crystal & space group & theory & result \\
\hline
Hf$_{5}$N$_{2}$Zr$_{2}$ & C2/m & r²SCAN & unscreened Drude ħω_p 2.56 eV; lowest principal unscreened plasma frequency 2.23 eV; localized surface plasmon resonance quality factor −ε$_{1}$/ε$_{2}$ at 633 nm 0.07; absorptance averaged over the solar spectrum in the opaque limit 43 %; visible light transmittance of a 10 nm film 26 %; interband ε$_{2}$ averaged over 800–2500 nm 36 \\
MnSiV$_{2}$ & Ama2 & r²SCAN & average volume per atom 12.1 A^3/atom \\
C$_{14}$H$_{10}$N$_{2}$O & P-1 & HSE & computed lowest direct bandgap 3.69 eV; computed E$_{gap}$ with SO coupling 3.68 eV \\
Mg$_{2}$Ni$_{3}$Si & R-3m & r²SCAN & R at λ = 450 nm 51 %; R at λ = 550 nm 55 %; R at λ = 633 nm 64 %; R at λ = 650 nm 65 % \\
La$_{4}$Se$_{5}$Y & I4/m & r2SCAN+rVV10 & density of states at the Fermi energy 0.59 per eV per atom \\
B$_{2}$BaO$_{6}$Zn$_{2}$ & P-1 & r²SCAN & 24 component of the elastic stiffness tensor in Voigt notation -29.6 GPa; 25 component of the elastic stiffness tensor in Voigt notation 2.8 GPa; 26 component of the elastic stiffness tensor in Voigt notation -9.6 GPa; 34 component of the elastic stiffness tensor in Voigt notation -10.9 GPa; 35 component of the elastic stiffness tensor in Voigt notation 6.6 GPa; 36 component of the elastic stiffness tensor in Voigt notation 5.2 GPa \\
HfScZn$_{4}$ & F-43m & r²SCAN & real part of the dielectric function at 633 nm -9.7; dielectric loss factor ε″ at 633 nm wavelength 16 \\
C$_{7}$H$_{8}$BNO$_{2}$ & P2$_{1}$2$_{1}$2$_{1}$ & r2SCAN+rVV10 & average Bader charge of C 0.20 e; average Bader charge of H 0.07 e; average Bader charge of B 2.29 e; average Bader charge of O -1.34 e; average Bader charge of N -1.50 e \\